Computed values

| Crystal | Space group | System | Theory | Remark | Result |
|---|---|---|---|---|---|
| Ca2 Cu2 Sn1 | C2/c, monoclinic | - | r²SCAN | - | minimum atomic pair distance r_min 2.450 Å |
| Cu5 Ru1 (100) | C2/m, monoclinic | film 15.4 angstroms in thickness | rMS-RPBEl | doubtful: it includes the strain energy of another functional's geometry | surface formation energy 1.68 J m-2 |